Computed values

* SrBr$_{2}$ [#164]: r2SCAN+rVV10 density 3.74 g/cm^3, signed distance to the hull of all other phases (positive above) 64 meV per atom, E$_{coh}$ per atom 4.00 eV per atom; vs measured: SrBr2 (P4/n): density = 4.22 g/cm³ (288 to 298 K), cohesive energy = 263.6 kcal/mol
* MnZnGe [Amm2]: r2SCAN V/N 16.1 Å³/atom
* Al$_{32}$SbN$_{31}$ [#215]: r2SCAN V/N 10.8 Å³/atom
* FeScP [#62], compare: mixture: PBEsol V$_{PBEsol}$ 13.25 Å³/atom, E$_{f}$ (PBEsol) -1.164 eV per atom, highest PBEsol on-site magnetic moment 0.00 μ_B
* Hg$_{4}$Ti$_{2}$Hf [#139]: r2SCAN max. atomic moment 1.06 μ_B, J$_{s}$ 0.00 T, abs(P(E$_{F}$)) 0.00 %, E(lowest non-FM order) − E(FM) -8 meV per magnetic atom
* Mn$_{6}$Sr$_{5}$NaO$_{18}$ [#173], neutral O vacancy: r2SCAN ΔM$_{tot}$ per vacancy 0.00 μ_B
* MgCa$_{2}$Li$_{2}$SiN$_{4}$ [#11]: r2SCAN density 2.94 g/cm^3, signed distance to the hull of all other phases (positive above) 35 meV per atom, E$_{coh}$ per atom 4.36 eV per atom
* KLiMgTe2 [P21/c]: r2SCAN formation energy per atom -1.23 eV per atom
* Ba$_{2}$TlLiTe$_{3}$ [#64]: r2SCAN+rVV10 formation energy per atom -1.47 eV per atom
* Bi$_{4}$Ba$_{3}$O$_{9}$ [#146]: r2SCAN+U density 7.49 g/cm^3, signed distance to the hull of all other phases (positive above) 71 meV per atom
* IrPbNaI$_{6}$ [#149]: r2SCAN density 5.25 g/cm^3, E$_{coh}$ per atom 2.69 eV per atom
* Ba$_{2}$Sr$_{2}$O$_{7}$ [#51], (001) slab: band alignment in G0W0 (on r2SCAN's bands) ionisation potential of the most stable crystal face from one-shot GW 4.83 eV, electron affinity χ at the G_0W_0 level -0.59 eV